Relaxed structures from a DFT study of these cases:
- a Si vacancy with added 2 H near the interface of HfO2/SiO2 on Si(001)
- a Si vacancy near the interface of HfO2/SiO2 on Si(001)

They can include metastable forms and reference structures, such as a clean host or a free molecule. Learned potentials proposed many of the starting structures, and made any amorphous part.

A periodic cell (H6Hf33O130Si121, charge +1, net moment 1 μB), relaxed in r2SCAN:
290
Lattice="10.8885 0 0 0 10.8885 0 1.0762 -0.3654 37.9438" pbc="T T T"
O 2.793 2.742 0.158
O 8.258 8.124 0.21
Si 9.412 9.267 0.238
Si 3.98 3.856 0.265
Si 1.949 7.039 0.347
Si 1.534 1.736 0.393
Si 4.045 9.392 0.402
Si 7.455 1.795 0.544
Si 7.149 6.969 0.468
Si 9.123 3.58 0.588
Si 0.183 8.137 1.539
Si 2.763 0.054 1.607
Si 5.61 2.774 1.647
Si 8.424 0.017 1.708
Si 2.967 5.458 1.717
Si 5.573 8.191 1.729
Si 10.925 2.76 1.843
Si 8.246 5.381 1.792
Si 4.193 1.384 2.968
Si 9.715 6.795 2.989
Si 1.461 9.533 2.984
Si 6.969 9.569 3.032
Si 6.857 4.102 3.145
Si 1.492 4.155 3.057
Si 4.277 6.806 3.114
Si 9.716 1.296 3.186
Si 5.561 0.035 4.372
Si 2.837 2.729 4.392
Si 8.274 2.705 4.439
Si 0.137 5.48 4.439
Si 2.843 8.192 4.379
Si 8.329 8.16 4.379
Si 5.569 5.459 4.532
Si 0.182 10.83 4.495
Si 4.208 9.562 5.74
Si 1.494 1.373 5.815
Si 6.91 1.359 5.78
Si 4.178 4.067 5.795
Si 9.645 4.09 5.773
Si 1.493 6.844 5.764
Si 6.977 6.825 5.809
Si 9.657 9.501 5.801
Si 8.28 -0.002 7.138
Si 5.566 2.722 7.149
Si 2.824 5.456 7.117
Si 5.582 8.215 7.118
Si 2.875 0.02 7.165
Si 10.95 2.712 7.179
Si 8.312 5.432 7.188
Si 11.018 8.152 7.161
Si 4.204 6.835 8.429
Si 4.252 1.365 8.53
Si 1.454 4.104 8.463
Si 6.917 4.062 8.535
Si 9.671 6.803 8.54
Si 1.479 9.538 8.489
Si 6.956 9.537 8.516
Si 9.529 1.372 8.585
Si 10.97 -0.011 9.842
Si 2.86 2.787 9.793
Si 5.585 5.524 9.795
Si 2.84 8.145 9.826
Si 5.607 -0.015 9.905
Si 10.995 5.405 9.889
Si 8.311 8.178 9.898
Si 8.076 2.659 10.069
Si 1.522 1.362 11.059
Si 4.17 4.242 11.114
Si 9.596 4.038 11.223
Si 1.477 6.811 11.201
Si 6.951 6.797 11.233
Si 4.277 9.441 11.153
Si 9.639 9.553 11.288
Si 6.662 1.23 11.616
H 5.068 3.399 11.938
Si 2.957 0.045 12.351
Si 11.058 2.657 12.441
Si 8.322 5.454 12.613
Si 2.92 5.576 12.584
Si 5.675 8.181 12.638
Si 11.048 8.167 12.59
Si 8.307 -0.036 12.784
Si 4.588 1.233 13.569
H 6.274 3.19 13.561
Si 1.59 4.024 13.675
Si 1.685 9.544 13.704
Si 9.846 1.328 13.966
Si 9.748 6.765 13.967
Si 4.275 6.901 14.044
Si 7.15 4.191 14.223
Si 7.047 9.434 14.193
Si 2.884 2.515 14.895
Si 0.707 0.188 15.127
Si 11.052 5.167 15.098
Si 5.115 10.41 15.142
Si 3.318 8.768 15.199
O 1.907 1.281 15.342
Si 8.864 2.973 15.291
Si 5.873 5.799 15.385
Si 8.279 7.829 15.505
O 10.022 4.048 15.765
O 7.04 6.836 15.859
H 0.978 5.864 16.119
O 3.184 3.267 16.311
H 5.313 0.099 16.503
O 8.312 2.146 16.583
O 0.48 10.369 16.589
O 2.565 8.675 16.676
O 5.084 5.456 16.759
O 8.99 8.105 16.956
Si 1.381 9.394 17.553
O 6.583 3.62 17.786
Si 2.672 3.322 17.865
Si 7.932 2.751 18.043
O 1.16 3.959 18.008
O 10.153 5.924 17.963
Si 5.366 4.638 18.12
Si 9.876 7.507 18.194
O 11.294 8.28 18.19
O 2.713 1.827 18.449
O 9.302 3.502 18.521
O 3.901 4.111 18.598
Si 10.61 4.498 18.627
O 2.059 10.222 18.758
O 7.435 1.601 19.033
O 5.975 5.547 19.304
Si 2.147 0.766 19.52
O 9.085 7.732 19.614
O 0.649 1.301 19.878
O 6.722 10.107 19.978
O 10.836 4.752 20.197
Si 7.586 0.578 20.268
O 9.193 0.308 20.373
Si 6.433 5.196 20.82
O 3.03 0.651 20.858
Si 10.451 1.064 21.029
O 7.888 4.554 21.069
Si 9.255 8.008 21.212
Hf 6.045 8.833 21.31
O 5.336 4.163 21.456
O 6.427 6.68 21.496
O 10.417 8.984 21.558
O 7.166 1.208 21.682
O 3.31 5.78 21.652
Hf 9.789 4.496 21.799
O 10.081 2.446 21.874
O 4.192 8.256 21.861
O 7.91 8.586 22.029
O 9.382 6.601 22.068
O 1.595 7.718 22.131
O 2.89 3.171 22.173
Si 3.934 4.388 22.198
O 11.085 0.305 22.315
Si 3.06 7.209 22.353
O 5.439 10.301 22.576
Hf 3.196 1.067 22.79
O 11.336 4.838 23.133
Hf 0.737 9.255 23.105
Hf 7.626 6.656 23.316
O 2.627 9.983 23.265
Hf 6.621 0.866 23.556
O 4.947 1.983 23.586
O 1.627 1.835 23.726
O 6.51 5.036 23.815
Hf 10.471 1.563 23.936
O 3.877 4.628 23.852
O 8.902 4.884 23.93
O 8.449 2.008 24.01
O 3.386 7.235 24.031
O 5.922 7.641 24.021
Hf 4.474 9.216 24.117
Hf 1.884 3.85 24.17
O 11.498 7.848 24.64
Hf 10.462 6.053 24.723
O 10.666 10.626 24.715
O 8.762 7.471 24.777
O 6.246 10.164 24.899
O 3.745 0.363 25.049
Hf 7.545 3.632 25.004
Hf 5.078 5.954 24.977
O 11.029 3.095 25.245
O 1.41 5.501 25.46
O 6.618 1.691 25.554
Hf 4.577 2.226 25.723
O 2.748 3.03 25.895
O 5.624 4.037 25.921
Hf 2.185 7.339 25.998
O 3.742 8.796 26.018
O 6.723 6.298 26.319
O 3.789 6.047 26.498
O 8.63 9.785 26.514
O 9.814 6.01 26.596
Hf 6.849 -0.23 26.762
O 1.477 0.796 26.838
Hf 8.323 7.603 26.773
Hf 10.548 10.444 26.77
O 8.022 3.778 26.903
O 1.302 9.138 26.855
Hf 3.044 10.496 26.89
O 9.943 1.474 27.025
Hf 0.954 2.733 27.142
O 4.712 0.908 27.349
O 6.52 8.832 27.558
Hf 6.526 4.931 27.879
O 9.993 7.954 28.013
O 1.962 6.919 28.058
O 7.285 1.145 28.198
O 10.408 3.929 28.199
O 2.253 3.802 28.311
Hf 8.893 2.512 28.371
O 4.918 3.678 28.432
Hf 3.393 5.483 28.477
O 8.042 6.184 28.538
Hf 9.972 5.869 28.737
O 5.236 6.399 28.842
O 2.786 9.735 28.854
O 10.635 10.348 28.857
Hf 0.85 8.527 28.962
Hf 5.606 1.893 29.193
O 0.927 1.879 29.34
O 7.304 3.48 29.396
Hf 5.77 8.34 29.378
O 5.415 10.497 29.654
O 3.735 1.523 29.892
O 11.08 6.952 30.109
Hf 2.357 2.981 30.189
O 9.283 1.895 30.271
O 2.91 5.128 30.369
O 7.38 8.209 30.363
Hf 3.611 10.378 30.508
Hf 10.9 0.501 30.57
O 9.533 4.678 30.735
O 4.408 8.485 30.887
O 0.925 9.376 30.874
O 5.851 2.513 31.235
Hf 7.927 3.255 31.381
O 1.942 0.873 31.594
O 1.053 3.706 31.643
Si 10.573 4.519 31.95
Si 7.705 8.413 31.931
O 3.497 3.394 32.061
O 7.065 4.935 32.069
Hf 11.157 7.881 32.116
O 9.165 7.852 32.2
O 9.878 0.096 32.266
O 2.386 7.23 32.251
O 7.454 9.961 32.304
Hf 2.509 5.201 32.436
Si 4.824 2.611 32.501
O 7.809 1.72 32.627
O 11.228 5.83 32.617
O 3.205 9.851 32.696
O 6.495 7.599 32.752
Si 8.405 0.255 32.905
O 4.25 1.134 32.892
O 4.711 5.955 32.93
Hf 4.048 7.968 32.942
Si 2.737 0.488 32.981
O 9.754 3.607 33.058
Si 6.36 5.947 33.075
O 5.42 3.33 33.843
O 11.18 8.725 33.923
O 1.903 0.788 34.299
O 2.419 5.202 34.408
O 8.251 0.073 34.535
O 7.16 5.838 34.498
Si 9.96 3.448 34.712
O 3.403 7.622 34.813
O 11.482 2.895 35.071
O 9.233 7.469 35.246
O 3.46 2.538 35.339
O 8.768 2.521 35.258
O 9.614 4.918 35.282
Si 10.733 8.138 35.343
Si 1.926 1.963 35.421
Si 5.085 2.801 35.358
Si 2.421 6.459 35.416
Si 7.788 1.25 35.534
O 6.175 1.579 35.516
Si 8.458 6.061 35.453
O 11.806 6.992 35.734
O 5.397 3.801 36.62
O 10.764 9.219 36.599
O 1.814 1.27 36.892
O 2.836 5.88 36.892
O 8.115 0.783 37.045
O 7.827 5.992 36.958
H 5.767 9.6 37.136
H 10.696 3.646 37.211
O 4.032 7.893 37.893

A periodic cell (H6Hf33O130Si121, charge +2), relaxed in r2SCAN:
290
Lattice="10.8885 0 0 0 10.8885 0 1.0762 -0.3654 37.9438" pbc="T T T"
O 2.789 2.749 0.183
O 8.26 8.128 0.236
Si 9.413 9.27 0.224
Si 3.979 3.86 0.252
Si 1.951 7.036 0.329
Si 1.53 1.738 0.382
Si 4.048 9.396 0.389
Si 7.457 1.797 0.527
Si 7.151 6.967 0.457
Si 9.128 3.585 0.574
Si 0.186 8.136 1.543
Si 2.766 0.055 1.606
Si 5.612 2.775 1.649
Si 8.423 0.021 1.709
Si 2.966 5.46 1.721
Si 5.574 8.194 1.728
Si 10.921 2.762 1.845
Si 8.25 5.378 1.792
Si 4.193 1.384 2.963
Si 9.715 6.795 2.983
Si 1.462 9.536 2.98
Si 6.97 9.569 3.026
Si 6.857 4.102 3.142
Si 1.491 4.154 3.05
Si 4.276 6.809 3.108
Si 9.714 1.298 3.183
Si 5.561 0.037 4.374
Si 2.837 2.729 4.396
Si 8.273 2.707 4.445
Si 0.136 5.478 4.442
Si 2.843 8.195 4.384
Si 8.329 8.16 4.383
Si 5.567 5.458 4.532
Si 0.18 10.83 4.496
Si 4.209 9.563 5.74
Si 1.491 1.373 5.814
Si 6.908 1.359 5.78
Si 4.177 4.068 5.793
Si 9.644 4.091 5.774
Si 1.492 6.843 5.761
Si 6.974 6.823 5.807
Si 9.656 9.502 5.8
Si 8.278 -0.003 7.143
Si 2.823 5.455 7.122
Si 5.58 8.212 7.125
Si 2.874 0.021 7.17
Si 5.564 2.723 7.155
Si 10.947 2.712 7.186
Si 8.309 5.43 7.194
Si 11.016 8.152 7.165
Si 4.203 6.831 8.432
Si 4.249 1.367 8.533
Si 1.451 4.104 8.465
Si 6.914 4.061 8.538
Si 9.668 6.803 8.54
Si 1.479 9.537 8.489
Si 6.952 9.537 8.518
Si 9.524 1.374 8.588
Si 10.967 -0.012 9.848
Si 2.856 2.787 9.802
Si 5.582 5.52 9.808
Si 2.838 8.144 9.832
Si 5.604 -0.016 9.909
Si 10.993 5.405 9.895
Si 8.308 8.176 9.903
Si 8.071 2.659 10.082
Si 1.519 1.359 11.06
Si 4.161 4.242 11.125
Si 9.595 4.038 11.225
Si 1.474 6.812 11.204
Si 6.95 6.795 11.236
Si 4.278 9.436 11.153
Si 9.636 9.551 11.29
Si 6.653 1.227 11.627
H 5.047 3.396 11.959
Si 2.958 0.042 12.359
Si 11.058 2.657 12.454
Si 8.322 5.454 12.627
Si 2.913 5.582 12.591
Si 5.675 8.18 12.648
Si 11.045 8.167 12.596
Si 8.306 -0.039 12.789
Si 4.587 1.232 13.572
H 6.271 3.195 13.551
Si 1.587 4.029 13.682
Si 1.683 9.543 13.704
Si 9.844 1.323 13.967
Si 9.75 6.766 13.973
Si 4.268 6.906 14.047
Si 7.145 4.188 14.227
Si 7.047 9.433 14.199
Si 2.882 2.524 14.906
Si 0.707 0.188 15.141
Si 11.052 5.169 15.114
Si 3.315 8.775 15.211
Si 5.123 10.417 15.152
O 1.908 1.281 15.33
Si 8.858 2.967 15.305
Si 5.867 5.797 15.399
Si 8.282 7.828 15.518
O 10.019 4.044 15.755
O 7.04 6.833 15.849
H 0.983 5.863 16.13
O 3.179 3.271 16.316
H 5.326 0.111 16.509
O 8.305 2.139 16.586
O 0.483 10.365 16.592
O 2.563 8.677 16.678
O 5.075 5.46 16.765
O 8.992 8.103 16.959
Si 1.381 9.392 17.57
O 6.581 3.624 17.767
Si 2.667 3.32 17.877
O 1.155 3.958 18.003
O 10.15 5.919 17.953
Si 7.924 2.751 18.051
Si 5.364 4.636 18.129
Si 9.875 7.5 18.205
O 11.294 8.272 18.187
O 2.709 1.821 18.442
O 9.299 3.501 18.51
O 3.899 4.109 18.6
Si 10.605 4.497 18.635
O 2.062 10.222 18.762
O 7.416 1.606 19.036
O 5.981 5.545 19.302
Si 2.149 0.768 19.529
O 9.08 7.726 19.614
O 0.651 1.301 19.878
O 6.72 10.105 19.974
O 10.832 4.756 20.197
Si 7.583 0.576 20.269
O 9.193 0.316 20.353
Si 6.437 5.197 20.824
O 3.037 0.652 20.859
Si 10.446 1.065 21.026
O 7.892 4.551 21.06
Si 9.255 8.009 21.214
Hf 6.044 8.837 21.317
O 5.338 4.164 21.453
O 6.434 6.683 21.492
O 10.424 8.983 21.541
O 3.312 5.779 21.648
O 7.171 1.202 21.684
Hf 9.787 4.495 21.808
O 4.192 8.255 21.85
O 10.079 2.448 21.868
O 7.914 8.592 22.03
O 9.381 6.603 22.067
O 1.595 7.717 22.126
O 2.894 3.169 22.17
Si 3.936 4.388 22.197
O 11.074 0.303 22.312
Si 3.061 7.208 22.349
O 5.433 10.306 22.577
Hf 3.202 1.067 22.796
O 11.339 4.84 23.13
Hf 0.737 9.254 23.1
Hf 7.627 6.662 23.32
O 2.624 9.983 23.261
Hf 6.622 0.867 23.56
O 4.951 1.988 23.589
O 1.625 1.835 23.72
O 6.512 5.04 23.811
Hf 10.471 1.562 23.935
O 3.878 4.63 23.85
O 8.903 4.884 23.924
O 8.449 2.011 24.008
O 3.388 7.237 24.026
O 5.922 7.647 24.014
Hf 4.471 9.218 24.118
Hf 1.885 3.85 24.168
O 11.499 7.848 24.634
Hf 10.464 6.052 24.722
O 10.667 10.625 24.712
O 8.766 7.473 24.776
O 6.245 10.165 24.899
O 3.744 0.365 25.043
Hf 7.545 3.634 25.002
Hf 5.078 5.957 24.973
O 11.029 3.097 25.241
O 1.412 5.501 25.458
O 6.62 1.692 25.556
Hf 4.579 2.23 25.725
O 2.748 3.03 25.892
O 5.625 4.04 25.917
Hf 2.185 7.339 25.994
O 3.742 8.797 26.016
O 6.725 6.299 26.315
O 3.79 6.049 26.495
O 8.63 9.785 26.512
O 9.814 6.008 26.595
Hf 6.849 -0.232 26.762
O 1.476 0.797 26.837
Hf 8.324 7.604 26.772
Hf 10.547 10.445 26.765
O 8.022 3.777 26.902
O 1.3 9.138 26.851
Hf 3.043 10.498 26.886
O 9.943 1.475 27.02
Hf 0.952 2.735 27.136
O 4.711 0.907 27.348
O 6.524 8.828 27.556
Hf 6.525 4.932 27.875
O 9.994 7.953 28.011
O 1.958 6.916 28.055
O 7.285 1.142 28.198
O 10.408 3.927 28.199
O 2.254 3.8 28.309
Hf 8.892 2.511 28.366
O 4.917 3.674 28.426
Hf 3.391 5.483 28.471
O 8.042 6.183 28.537
Hf 9.972 5.868 28.732
O 5.235 6.397 28.84
O 2.785 9.731 28.848
O 10.634 10.347 28.855
Hf 0.85 8.527 28.956
Hf 5.606 1.891 29.186
O 0.927 1.878 29.341
O 7.302 3.478 29.394
Hf 5.773 8.336 29.374
O 5.412 10.489 29.648
O 3.736 1.519 29.895
O 11.078 6.954 30.11
Hf 2.358 2.979 30.184
O 9.28 1.893 30.271
O 2.91 5.13 30.366
O 7.383 8.208 30.363
Hf 3.609 10.373 30.5
Hf 10.899 0.501 30.565
O 9.531 4.675 30.737
O 4.409 8.48 30.887
O 0.932 9.377 30.871
O 5.854 2.506 31.234
Hf 7.928 3.252 31.373
O 1.944 0.873 31.596
O 1.056 3.707 31.642
Si 10.576 4.518 31.947
Si 7.706 8.415 31.929
O 3.499 3.396 32.059
O 7.068 4.932 32.071
Hf 11.156 7.879 32.102
O 9.166 7.857 32.209
O 9.881 0.094 32.266
O 2.386 7.23 32.252
O 7.452 9.964 32.303
Hf 2.51 5.201 32.424
Si 4.825 2.61 32.494
O 7.814 1.725 32.638
O 11.228 5.83 32.616
O 3.212 9.852 32.698
O 6.496 7.6 32.751
Si 8.407 0.255 32.9
O 4.25 1.14 32.908
O 4.712 5.954 32.93
Hf 4.052 7.969 32.931
Si 2.741 0.487 32.978
O 9.762 3.605 33.062
Si 6.361 5.948 33.068
O 5.421 3.333 33.84
O 11.191 8.72 33.921
O 1.907 0.787 34.3
O 2.416 5.197 34.405
O 8.256 0.07 34.534
O 7.161 5.839 34.498
Si 9.964 3.448 34.708
O 3.409 7.622 34.816
O 11.484 2.897 35.083
O 8.778 2.52 35.272
Si 5.087 2.8 35.346
O 9.618 4.915 35.29
O 9.239 7.468 35.258
Si 10.742 8.132 35.332
Si 1.928 1.964 35.413
O 3.464 2.538 35.356
Si 8.462 6.059 35.442
Si 2.426 6.458 35.402
Si 7.792 1.251 35.522
O 6.179 1.584 35.522
O 11.815 6.995 35.751
O 5.397 3.801 36.618
O 10.764 9.219 36.596
O 1.813 1.272 36.892
O 2.844 5.873 36.886
O 8.111 0.777 37.042
O 7.831 5.991 36.955
H 5.767 9.602 37.123
H 10.716 3.663 37.209
O 4.033 7.895 37.902

A periodic cell (H6Hf33O130Si121, charge +2), relaxed in r2SCAN:
290
Lattice="10.8885 0 0 0 10.8885 0 1.0762 -0.3654 37.9438" pbc="T T T"
O 2.858 2.812 0.187
Si 4.048 3.925 0.243
O 8.33 8.189 0.233
Si 9.48 9.333 0.216
Si 2.027 7.11 0.332
Si 1.601 1.799 0.396
Si 4.127 9.463 0.388
Si 7.536 1.87 0.531
Si 7.219 7.03 0.462
Si 9.214 3.657 0.572
Si 0.268 8.22 1.54
Si 2.854 0.126 1.613
Si 5.699 2.864 1.648
Si 8.51 0.096 1.708
Si 3.052 5.536 1.718
Si 5.655 8.27 1.732
Si 8.34 5.453 1.79
Si 0.115 2.839 1.854
Si 4.296 1.461 2.96
Si 9.803 6.874 2.981
Si 1.547 9.613 2.989
Si 7.057 9.648 3.027
Si 1.583 4.232 3.052
Si 6.944 4.195 3.15
Si 4.36 6.888 3.115
Si 9.8 1.374 3.19
Si 5.657 0.114 4.385
Si 2.955 2.818 4.386
Si 8.357 2.789 4.445
Si 0.232 5.565 4.439
Si 8.426 8.248 4.38
Si 2.934 8.277 4.395
Si 0.278 0.03 4.507
Si 5.67 5.567 4.547
Si 7.004 1.441 5.791
Si 1.63 1.455 5.799
Si 4.287 4.163 5.796
Si 9.736 4.178 5.761
Si 1.586 6.925 5.772
Si 7.069 6.951 5.831
Si 4.305 9.643 5.761
Si 9.752 9.582 5.805
Si 0.208 2.812 7.129
Si 2.945 5.558 7.129
Si 2.983 0.103 7.197
Si 8.381 0.081 7.152
Si 5.659 2.807 7.163
Si 8.404 5.533 7.178
Si 0.227 8.24 7.176
Si 5.688 8.345 7.191
Si 1.561 4.204 8.442
Si 9.742 1.435 8.504
Si 7.026 4.153 8.515
Si 4.32 6.919 8.474
Si 9.747 6.903 8.538
Si 1.591 9.606 8.516
Si 4.348 1.465 8.568
Si 7.029 9.728 8.614
Si 2.9 2.848 9.799
Si 5.66 5.544 9.843
Si 11.075 0.042 9.877
Si 8.391 2.794 9.904
Si 11.151 5.551 9.86
Si 2.998 8.279 9.881
Si 8.366 8.262 9.908
Si 5.752 0.284 10.09
Si 1.614 1.411 11.117
Si 4.198 4.256 11.143
Si 9.796 4.157 11.15
Si 1.598 6.927 11.217
Si 7.015 6.859 11.232
Si 4.423 9.607 11.235
Si 9.689 9.611 11.302
Si 7.149 1.697 11.612
H 4.993 3.338 11.997
Si 3.014 0.096 12.484
Si 11.079 2.67 12.461
Si 8.407 5.455 12.531
Si 2.91 5.559 12.607
Si 11.105 8.232 12.602
Si 5.684 8.179 12.681
Si 8.32 -0.014 12.81
H 5.389 1.952 13.615
Si 7.132 3.828 13.665
Si 1.562 4.024 13.736
Si 1.729 9.569 13.785
Si 9.782 6.799 13.911
Si 9.865 1.277 13.96
Si 4.267 6.839 14.051
Si 4.266 1.149 14.171
Si 6.983 9.422 14.244
Si 2.628 2.496 15.141
Si 10.965 5.17 15.1
Si 0.602 0.141 15.218
Si 8.766 2.933 15.16
Si 5.884 5.505 15.17
Si 3.271 8.64 15.312
Si 5.078 10.239 15.441
O 7.159 6.463 15.527
Si 8.232 7.699 15.451
O 9.827 4.093 15.641
O 1.545 1.388 15.668
H 0.828 5.808 16.199
O 3.019 3.361 16.436
O 8.087 2.243 16.457
O 5.241 5.152 16.616
O 11.186 10.175 16.569
O 2.413 8.511 16.72
H 5.378 10.61 16.851
O 8.805 7.952 16.962
Si 1.239 9.284 17.58
Si 7.859 2.633 18.025
Si 2.573 3.372 18.001
O 9.993 5.844 17.993
O 6.439 3.402 18.06
O 1.049 3.953 18.092
Si 5.333 4.568 18.131
Si 9.716 7.422 18.228
O 11.137 8.201 18.237
O 9.232 3.388 18.477
O 2.673 1.87 18.562
O 3.818 4.221 18.63
Si 10.478 4.441 18.678
O 1.958 10.22 18.673
O 7.543 1.321 18.872
O 5.959 5.571 19.236
Si 2.058 0.725 19.523
O 8.947 7.683 19.644
O 11.437 1.23 19.863
O 6.667 9.993 19.965
Si 7.544 0.459 20.235
O 10.701 4.707 20.234
O 9.134 0.179 20.468
Si 6.387 5.172 20.768
O 2.926 0.541 20.857
O 7.825 4.496 21.028
Si 10.389 0.988 21.053
Si 9.178 7.958 21.24
Hf 5.986 8.76 21.326
O 5.273 4.146 21.387
O 6.387 6.634 21.483
O 7.055 1.177 21.589
O 10.364 8.913 21.564
O 3.236 5.727 21.651
Hf 9.686 4.422 21.848
O 10.025 2.379 21.877
O 4.13 8.198 21.853
O 2.853 3.11 22.137
O 9.305 6.544 22.08
O 1.536 7.663 22.142
O 7.851 8.547 22.073
Si 3.886 4.337 22.17
O 11.063 0.25 22.327
Si 3.002 7.154 22.359
O 5.372 10.259 22.561
Hf 3.14 1.008 22.778
O 11.278 4.784 23.135
Hf 0.687 9.202 23.113
Hf 7.57 6.618 23.337
O 2.577 9.925 23.276
Hf 6.572 0.832 23.5
O 4.897 1.937 23.556
O 1.587 1.798 23.722
O 3.839 4.568 23.83
O 6.458 4.985 23.807
Hf 10.433 1.518 23.949
O 8.848 4.838 23.941
O 8.401 1.964 23.974
O 3.339 7.182 24.034
O 5.865 7.599 24.012
Hf 4.425 9.178 24.12
Hf 1.839 3.811 24.16
Hf 10.423 6.01 24.725
O 11.452 7.806 24.653
O 10.629 10.585 24.725
O 8.724 7.432 24.778
O 6.211 10.137 24.87
O 3.703 0.323 25.036
Hf 7.489 3.582 25.003
Hf 5.024 5.902 24.97
O 10.991 3.053 25.246
O 6.572 1.657 25.518
O 1.373 5.46 25.453
Hf 4.531 2.187 25.694
O 2.707 2.998 25.889
O 5.575 3.995 25.924
Hf 2.146 7.301 26
O 3.704 8.758 26.018
O 6.687 6.265 26.306
O 3.751 6.008 26.499
O 8.595 9.758 26.504
O 9.783 5.981 26.6
Hf 6.817 -0.252 26.732
O 1.445 0.768 26.847
Hf 8.291 7.578 26.77
Hf 10.512 10.41 26.779
O 7.983 3.746 26.895
O 1.272 9.111 26.854
Hf 3.01 10.466 26.886
O 9.914 1.443 27.023
Hf 0.931 2.708 27.145
O 4.673 0.894 27.336
O 6.488 8.814 27.544
Hf 6.499 4.914 27.88
O 9.97 7.938 28.002
O 1.926 6.888 28.058
O 7.249 1.128 28.172
O 10.378 3.904 28.197
O 2.231 3.785 28.316
Hf 8.864 2.486 28.361
O 4.893 3.675 28.46
Hf 3.374 5.466 28.484
O 8.017 6.167 28.537
Hf 9.951 5.851 28.732
O 5.216 6.393 28.839
O 2.767 9.706 28.846
O 10.61 10.327 28.868
Hf 0.831 8.509 28.957
Hf 5.583 1.873 29.184
O 0.915 1.863 29.351
O 7.289 3.465 29.393
Hf 5.763 8.334 29.375
O 5.388 10.482 29.646
O 3.718 1.504 29.9
O 11.054 6.945 30.11
Hf 2.347 2.969 30.193
O 9.259 1.872 30.266
O 2.888 5.122 30.377
O 7.38 8.229 30.362
Hf 3.581 10.358 30.501
Hf 10.888 0.49 30.572
O 9.532 4.659 30.741
O 4.399 8.473 30.885
O 0.939 9.367 30.87
O 5.852 2.49 31.232
Hf 7.92 3.243 31.372
O 1.938 0.866 31.611
O 1.055 3.693 31.659
Si 7.71 8.424 31.93
Si 10.576 4.511 31.953
O 3.506 3.393 32.064
O 7.075 4.927 32.079
Hf 11.161 7.871 32.104
O 9.17 7.863 32.207
O 9.882 0.098 32.281
O 2.393 7.22 32.257
O 7.456 9.967 32.328
Hf 2.512 5.194 32.442
Si 4.831 2.604 32.498
O 11.233 5.824 32.617
O 7.816 1.729 32.651
O 6.501 7.599 32.746
O 3.215 9.85 32.701
Si 8.411 0.262 32.92
O 4.254 1.139 32.919
O 4.725 5.952 32.949
Hf 4.061 7.966 32.929
Si 2.746 0.485 32.99
O 9.768 3.609 33.076
Si 6.375 5.949 33.078
O 5.443 3.332 33.834
O 11.216 8.728 33.912
O 1.931 0.796 34.324
O 2.426 5.219 34.425
O 7.19 5.858 34.504
O 8.27 0.089 34.557
Si 9.986 3.467 34.719
O 3.424 7.647 34.816
O 11.507 2.91 35.091
O 8.799 2.545 35.287
Si 5.115 2.824 35.349
O 9.644 4.938 35.297
O 9.268 7.496 35.258
Si 10.77 8.161 35.334
Si 1.958 1.985 35.426
O 3.491 2.566 35.36
Si 8.492 6.087 35.448
Si 2.447 6.486 35.414
Si 7.816 1.275 35.544
O 6.203 1.607 35.545
O 11.837 7.022 35.767
O 5.44 3.848 36.599
O 10.809 9.268 36.579
O 1.864 1.313 36.916
O 2.89 5.932 36.901
O 7.876 6.041 36.969
O 8.151 0.823 37.067
H 5.846 9.673 37.125
H 10.81 3.74 37.211
O 4.117 7.959 37.89
